Simulation summary

When Ba2Sn(010) surface in Pnma, orthorhombic (5.7 Å film) is calculated with DFT (LDA), the ionisation energy is 0.50 eV.